{"compound": "the reaction Al(CH3)* → Al* + CH3* on Al-terminated Al3Ta(110)", "method": "harmonic transition-state theory on r2SCAN+rVV10//rev-vdW-DF2", "remark": "the same calculation in rev-vdW-DF2 missed its lab check on barriers", "log10(k_1/s⁻¹), forward step, T = 200 °C": 5.0, "log10(k_1/s⁻¹), forward step, T = 300 °C": 6.2, "log10(k_1/s⁻¹), forward step, T = 400 °C": 7.0, "base-10 logarithm of the per-site reverse rate constant in s⁻¹ at 300 °C and unit coverages": 6.9}
{"compound": "CoMo2B2", "space_group": "Immm", "system": "r2SCAN-optimized geometry with lattice parameters a < b < c", "method": "PBEsol + Boltzmann transport with a constant mean free path", "remark": "the same calculation in r2SCAN missed its lab check", "1/(e·abs(mean R_H)) at 295 K [×10²² cm⁻³]": 15.0, "Hall mobility μ_H at 295 K per nanometer of mean free path [cm² V⁻¹ s⁻¹]": 0.389}
{"compound": "a-SiO2 (4.1 OH/nm²)", "system": "reaction O-H* + Ir(acac)3 → O-Ir(acac)2* + Hacac (Ir(acac)3 = tris(acetylacetonato)iridium) at a full inhibitor layer of (dimethylamino)trimethylsilane (bound by SiMe3(NMe2) + H* → SiC3H9* + C2H7N; 2.8 per nm²), less one molecule per cell,, supercell area of 1.45 nm²", "method": "HSE06-D3(BJ)//r2SCAN+rVV10", "remark": "not checked against measurements; from a constrained structure, not a true saddle; one patch of a glass that a learned potential made; the slab has a lower form; the top may be a constrained point on the way into the layer", "TS energy relative to separated reactants [eV]": 1.30}
{"compound": "sinoite (disilicon dinitride oxide)", "system": "C on the N site, charge -1, C1 symmetry, atom: the defect's C, with 3 Si as neighbours", "method": "DFT-r2SCAN", "on-site force constant along the stiffest axis (all other atoms fixed) [eV/Å²]": 47.4, "on-site force constant along the intermediate principal axis (all other atoms fixed) [eV/Å²]": 44.4, "minimum principal value of the onsite force-constant tensor Φ_ii (all other atoms clamped) [eV/Å²]": 7.52}